Formula; Symmetry; System; Functional; Remark; Result
monoclinic MnNiV2O7; C2, no. 5; -; PBE0; not the ground state; magnetic moment 0.6 μB/atom
TiWMn; I4mm; +1% biaxial strain in the (110) plane; r2SCAN meta-GGA; -; strain normal to the (110) plane -0.887 %
rhombohedral Be3ZnTe3S; R3m, no. 160; Cm atomic arrangement with 50% mixed pairs; HSE06 hybrid DFT; -; energy relative to the R3m order -0.008 meV/atom
SrPbMgH6; P3m1; -; PET-MAD-S 1.6 (machine-learned potential); -; "shear modulus (Hill average) 16.15 GPa; Young's modulus (Hill average) 41.13 GPa; elastic constant C11 53.19 GPa; elastic constant C12 20.75 GPa; elastic constant C13 15.19 GPa; elastic constant C33 64.09 GPa"
orthorhombic MnPt4Li3; Pmmm, no. 47; -; HSE06 hybrid DFT; -; calculated band gap 0.0 eV
rhombohedral Nb2RuCo3; R-3m, no. 166; -; WC; -; density of states within about 0.2 eV of the Fermi level 1.522 states/eV per atom
Sr2NiF6; P-3m1; -; HSE06 hybrid DFT; -; largest spin moment on one atom 1.788 μB
Pt2NiAgCo8; P2/m; -; r2SCAN meta-GGA; -; magnetic moment 1.4 μB/atom
monoclinic MgCuInTe3; Cm, no. 8; -; B1WC; -; calculated smallest direct gap 1.375 eV
CuAu-I-type PtMn; -; +2.25% [100] uniaxial strain; r2SCAN meta-GGA; -; magnetic moment 0.0 μB/atom
monoclinic CsIBr6; C2/m, no. 12; -; HSE06 hybrid DFT; doubtful: it relaxed to a cell whose proportions differ from the given one's by over 8%; calculated band gap 2.4 eV
Co7Ni2; P-31m; -; PBEsol+SOC; -; magnetic moment 1.4 μB/atom
rhombohedral Eu3HgSTe3; R3m, no. 160; -; DFT (PBEsol); -; formation energy -1.3 eV/atom
FePt2Ag; P4/mmm; -; DFT-LDA; -; "density of states within about 0.2 eV of the Fermi level 0.707 states/eV per atom; mean Fermi velocity 4.820 10⁵ m/s; spin polarisation near the Fermi level -17.81 %; largest spin moment on one atom 2.671 μB; magnetocrystalline anisotropy (positive for an easy axis) 1.237 meV/atom; magnetocrystalline anisotropy per volume (positive for an easy axis) 14.03 MJ/m³"
orthorhombic chrome carbide; Cmcm, no. 63; -; HSE12; -; density of states within about 0.2 eV of the Fermi level 0.335 states/eV per atom
Mn4Ni5; I4/mmm; -; MEAM (force field); not the ground state; "shear modulus (Hill average) 60.19 GPa; Young's modulus (Hill average) 160.8 GPa; elastic constant C11 251.0 GPa; elastic constant C12 96.42 GPa; elastic constant C13 137.8 GPa; elastic constant C33 221.5 GPa"
CoRu5Sn6; C2/m; -; BEEF-vdW; -; "density of states within about 0.4 eV of the Fermi level 1.016 states/eV per atom; spin polarisation near the Fermi level -31.35 %; largest spin moment on one atom 1.338 μB"
Sc8Ru2LiZn; I4/mmm; -; PET-OMat-S (machine-learned potential); -; bulk modulus 68 GPa
tetragonal LaNiPtSn2; P4/nmm, no. 129; -; r2SCAN+rVV10; -; density of states within about 0.2 eV of the Fermi level 0.530 states/eV per atom
hexagonal SnMo3S2Se6; P-6m2, no. 187; -; rev-vdW-DF2; -; volume 21 Å³/atom
rhombohedral Sn4ZnSe2Te3; R3m, no. 160; -; HSE06 hybrid DFT; -; calculated smallest direct gap 0.744 eV
trigonal NaInHfF6; P312, no. 149; -; AK13; -; hole mass (harmonic mean over directions) 2.341 m_e
monoclinic Sr3Li4Si2; C2/m, no. 12; -; r2SCAN meta-GGA; -; density of states within about 0.2 eV of the Fermi level 0.356 states/eV per atom
trigonal Pt2Ni3Pb4; P3m1, no. 156; -; DFT-LDA; -; density of states within about 0.2 eV of the Fermi level 0.505 states/eV per atom